PBEsol predicts that the W_Ta defect (site 1 of 2) in hexagonal TaN (space group P6₃/mmc, no. 194) (on 1 of 16 sublattice sites) has a DOS within ~0.4 eV of EF of 0.254 states/eV per atom.
r2SCAN gives Mg2BiSbN4 (space group I-4m2) a DOS within ~0.4 eV of EF of 0.167 states/eV per atom.
PBE gives the neutral V_Sb defect in rhombohedral ordered In₀.₅Al₀.₅P₀.₅Sb₀.₅ (space group R3m, no. 160) (simulation box of 28 atoms) a DOS within ~0.4 eV of EF of 0.337 states/eV per atom.
SCAN predicts that CuPdSn8 (space group C222) has a DOS within ~0.4 eV of EF of 0.383 states/eV per atom.